Formula & System & Theory & d(C–H) at the TS (bond formed) [Å] & d(In–C) at the TS (bond cleaved) [Å] & d(Sb–H) at the TS (bond cleaved) [Å] & Lower bound on the TS imaginary frequency [1/cm] \\
\hline
otherwise unpassivated InSb(110) surface & reaction CH3* + H* → CH4(g) (recombinative desorption) at two bonded surface atoms (In-CH3 and Sb-H), 1.80 nm² surface cell & r2SCAN+rVV10 & 1.66 & 2.35 & 2.00 & 1140 \\